DFT results

1. Br-terminated Si(100)-(2×1) (one Br per dimer atom), recoil ejection of SiBr from the surface, kick along the outward normal to the group SiBr as a whole, which has 3 Si-Si bonds to the surface and whose Si lies 2.10 Å below the highest atom, 1.18 nm² cell at 0 K: r2SCAN molecular dynamics (remark: not checked against measurements) estimated kinetic energy of outward center-of-mass motion of escaped SiBr for a recoil of 17.36 eV 7.81 eV